{"formula": "a-InGaZnO4", "case": "In atom (with a share of the trapped electrons; neighbours O at 2.09, 2.18, 2.28 and 2.44 Å; nearest metal Zn at 2.54 Å; 4.86 Å from the defect) at an O vacancy holding one H (charge -1; as H on metal; the missing O was bonded to 1 Ga and 3 Zn; nearest metals Zn at 1.8 Å, Zn at 1.9 Å, Zn at 2.0 Å, Ga at 3.0 Å and In at 3.3 Å)", "xc": "LAK ΔSCF on r2SCAN geometries", "remark": "not checked against measurements; a learned potential made the glass; it may ionize in a larger cell; metals trap two of the electrons, and in HSE06 such forms are almost never as stable as charge +1; without the cell's charged background, about 0.2 eV higher per unit of positive charge", "In 3d binding energy relative to the average for indium in the defect-free film [eV]": -0.82}